scandium tin selenide Sc$_{2}$SnSe$_{5}$ (P$\bar{1}$) by r²SCAN+rVV10 → volume 25.8 Å³/atom
BaCuB2O5 (C2) by r²SCAN+U (remark: the magnetic order is undecided) → largest atomic moment 0.70 μB, magnetisation 0.10 T, lead of parallel spins over the best other order 0.0 meV per magnetic atom
Hg$_{3}$Cd$_{4}$Te$_{6}$I$_{2}$ (P3m1) by G0W0 with spin-orbit coupling → calculated band gap 1.45 eV
copper ruthenium oxide Cu$_{3}$RuO$_{5}$ (P4/nmm) by r2SCAN → volume 11.3 Å³/atom
TiVGaC (P-3m1) by r2SCAN → magnetic moment 0.00 μB/atom
lead zirconium titanium oxide Pb$_{2}$ZrTiO$_{6}$ (P4mm) by r2SCAN → shear modulus 47 GPa, Young's modulus 123 GPa [measured: PbZr0.5Ti0.5O3 (alloy): shear modulus 30 GPa (ceramic, sample possibly porous)]
hafnium manganese cobalt silicide HfMn$_{7}$Co$_{16}$Si$_{8}$ (Fm$\bar{3}$m), (111) surface by r2SCAN → surface energy 2.63 J/m2
LaMg$_{2}$MnGaP$_{4}$ (Cm) by r²SCAN+rVV10 → largest atomic moment 3.93 μB, magnetisation 0.00 T, lead of parallel spins over the best other order -154 meV per magnetic atom
SbTe$_{2}$ (P$\bar{3}$m1) by r²SCAN+rVV10 → density 6.56 g/cm³, cohesive energy 2.64 eV/atom, states at Fermi level 0.678 per eV per atom
titanium vanadium cobalt hydride Ti$_{2}$VCo$_{3}$H$_{5}$ (P4/nmm) by r2SCAN → shear modulus 74 GPa, Young's modulus 195 GPa
Ta-Nb-Ir compound TaNbIr$_{8}$ (Amm2) by revTPSS → formation energy -0.50 eV/atom
titanium chromium boride TiCrB$_{2}$ (Pmc2$_{1}$) by r2SCAN → density 5.44 g/cm³, energy above competing phases 124 meV/atom, cohesive energy 5.85 eV/atom, states at Fermi level 0.20 per eV per atom